With DFT (PBEsol), we obtain for rhombohedral CrLaO3 in R-3c (remark: not the ground state) a lowest Γ-point phonon frequency excluding acoustic modes (imaginary reported as negative) of 48.44 cm^-1.